Simulation summary

HSE06 hybrid DFT gives InGa<sub>2</sub>Se<sub>3</sub> (space group Cmcm, #63) a calculated minimum vertical gap between the valence and conduction bands of 1.54 eV.

DFT (PBEsol) gives GeAsH (space group R3m) a calculated minimum vertical gap between the valence and conduction bands of 1.68 eV.

HSE06 hybrid DFT gives Hg<sub>5</sub>Sn<sub>2</sub>F<sub>12</sub> (space group P-1, #2) a calculated minimum vertical gap between the valence and conduction bands of 2.86 eV.

HSE06 hybrid DFT gives RbSbSeS (space group Cc) a calculated minimum vertical gap between the valence and conduction bands of 2.25 eV.

HSE06 hybrid DFT gives AuCl (space group Cmme) a calculated minimum vertical gap between the valence and conduction bands of 3.09 eV.

r2SCAN meta-GGA predicts that VS3 (space group Ama2) has a calculated minimum vertical gap between the valence and conduction bands of 0.33 eV.

HSE06 hybrid DFT gives KNa<sub>2</sub>PO<sub>4</sub> (space group I-42m, #121) a calculated minimum vertical gap between the valence and conduction bands of 6.50 eV.

HSE06 hybrid DFT predicts that Li<sub>2</sub>PbCl<sub>6</sub> (space group R3, #146) has a calculated minimum vertical gap between the valence and conduction bands of 2.71 eV.

HSE06 hybrid DFT predicts that tetragonal silver(I) iodide has a calculated minimum vertical gap between the valence and conduction bands of 2.43 eV. Experiment gives AgI (wurtzite, P63mc) a band gap of 2.8 eV (300 K).

HSE06+D3 gives ScHIBr (space group Cmc2<sub>1</sub>, #36) a calculated minimum vertical gap between the valence and conduction bands of 3.39 eV, a D<sub>calc</sub> of 5.13 g/cm3 and an energy above the convex hull of competing phases of 5 meV atom⁻¹.

HSE06 hybrid DFT predicts that double perovskite Cs<sub>2</sub>InSbCl<sub>6</sub> has a calculated minimum vertical gap between the valence and conduction bands of 1.38 eV, a calculated band gap including spin-orbit coupling of 1.00 eV, a D<sub>calc</sub> of 3.28 g/cm3 and an energy above the convex hull of competing phases of 113 meV atom⁻¹.

HSE06 hybrid DFT gives CaFeAsH (space group P4/nmm) a calculated minimum vertical gap between the valence and conduction bands of 1.19 eV.